A 2D slab of PtS$_2$ (space group P6$_3$mc, no. 186) (number of layers: 2) was studied in r²SCAN+D3(BJ), where its absorptance of the freestanding film at 589 nm equals 14.90 % and its absorptance of the freestanding film at 193 nm equals 7.306 %.
The (110) surface of Sr2CdSb2 (space group Cmc21) (9.1 Å film) was studied in r²SCAN+SOC (remark: doubtful: it includes the strain energy of another functional's geometry), where its surface formation energy equals 0.8 J/m².
Within MS1, a neutral Bi vacancy (6-fold site) in a sheet of Bi2Te3 (30-atom cell, Bi-rich) (remark: doubtful: it includes the strain energy of another functional's geometry) is found to have an energy of formation of 2.0 eV.
Within HSE06, Sn$_2$Al$_3$PtSr$_3$ (space group P-62m, no. 189) (remark: doubtful: it includes the strain energy of another functional's geometry) is found to have a formation energy from the elements of -0.6 eV/atom.
the NiPdTe (010) surface (space group Pnma, no. 62) (5.6-Å-thick slab) was studied in r²SCAN+rVV10, where its density of electronic states g(E) within roughly 0.2 eV on either side of the Fermi level equals 0.637 states/eV per atom.
CuCd$_2$Mg (space group Fmmm, no. 69) was studied in r2SCAN, where its density of electronic states g(E) within roughly 0.4 eV on either side of the Fermi level equals 0.264 states/eV per atom.
Na substituting for Ge in FeGe2 (space group I4/mcm) (1 in 16) was studied in HSE12s, where its density of electronic states g(E) within roughly 0.4 eV on either side of the Fermi level equals 0.261 states/eV per atom, its spin polarization near E$_F$ equals 11.05 %, its total magnetic moment per cell equals 19.99 Bohr magnetons and its highest spin moment of any atom equals 2.961 Bohr magnetons.
Within MACE-MPA-0 (machine-learned potential), HfY$_2$MgO$_6$ (space group P2$_1$/c, no. 14) is found to have a compression modulus of 145 GPa.
Within r2SCAN, the Au$_2$Sr$_2$Ba$_5$ (11-20) surface (space group P-3m1, no. 164) (6.7-Å-thick slab) is found to have a surface formation energy of 0.4 J/m².
Within HSE06, TiNb2Mo2Co (space group I4/mmm) is found to have a calculated band gap E$_g$ of 0.0 eV.
Within optB88-vdW, Ni$_4$PtIr$_3$Si$_8$ (space group Pm, no. 6) is found to have a density of electronic states g(E) within roughly 0.4 eV on either side of the Fermi level of 0.249 states/eV per atom.
Within BLYP, an I atom occupying a S lattice site (I$_{\mathrm{S}}$) (site 2 of 3) in ZnCu$_2$SiS$_4$ (space group Pmn2$_1$, no. 31) (1 in every 16 substituted) (remark: doubtful: it includes the strain energy of another functional's geometry) is found to have an energy of substitution of 2.7 eV.
GeSb$_4$Se$_7$ (space group P-3m1, no. 164) was studied in r2SCAN, where its calculated widest DOS gap near the Fermi level E$_F$ equals 0.254 eV and its calculated ε(lowest unoccupied) − ε(highest occupied) equals 0.254 eV.
SnSr$_2$O$_4$ (space group Cmce, no. 64) was studied in LDA, where its electron effective mass equals 0.40 m₀.
Within HSE06, a (110)-oriented film of Al$_2$InNi$_3$ (roughly 8 angstroms thick, using the ordered phase's crystallographic axes, outermost aluminum atoms replaced by silicon) is found to have a WF of 4.8 eV.
Within vdW-DF-C09, a (110)-oriented film of RuB$_2$ (thickness of about 7 Å, with substitution of the outermost B by C) is found to have a calculated band gap E$_g$ of 0.0 eV.
Within PET-OMat-S (machine-learned potential), a neutral N monovacancy (V$_{\mathrm{N}}$) (next to 6 Nb) in Nb$_7$TaN$_5$ (space group Amm2, no. 38) (pure-element reservoirs, 26-atom supercell) is found to have an energy of formation of 1.9 eV.
the ZnZrSc$_2$ (110) surface (space group P4/mmm, no. 123) (9.0-Å-thick slab) was studied in HSE06, where its calculated band gap E$_g$ equals 0.0 eV.
A neutral Pt monovacancy (V$_{\mathrm{Pt}}$) (site 1 of 5) in SnPt$_{12}$Mn$_3$ (space group P4/mmm, no. 123) (simulation box of 32 atoms) was studied in PBEsol+DMFT, where its maximum PM-phase persistent d-shell moment equals 3.932 Bohr magnetons and its largest equal-time local magnetic moment of any d shell equals 4.047 Bohr magnetons.
Within r2SCAN, a neutral N monovacancy (V$_{\mathrm{N}}$) (next to 2 Al and 2 Ga) in Al$_2$GaIn$_2$N$_5$ (space group I-4m2, no. 119) (pure-element reservoirs, 50-atom supercell) is found to have an energy of formation of 4.4 eV.
Cr$_2$Zr$_2$HfN$_5$ (space group C2/m, no. 12) was studied in HSE06, where its calculated band gap E$_g$ equals 0.0 eV.
Within r2SCAN, a Ru atom occupying a Co lattice site (Ru$_{\mathrm{Co}}$) (site 1 of 3) in Co$_5$Hf$_2$B$_4$ (space group Fmmm, no. 69) (1 in every 15 substituted) is found to have an energy of substitution of 0.4 eV.
Within HSE12s, the Sn$_2$GeSi (10-10) surface (space group P-3m1, no. 164) (hydrogen-terminated film, 3.7 Å thick) (remark: doubtful: this k-mesh is coarse for a metal) is found to have an ionization energy of 4.7 eV.
Within r2SCAN, the (001) surface of RbReO4 (space group I41/a) (9.7 Å film) is found to have a surface formation energy of 0.2 J/m².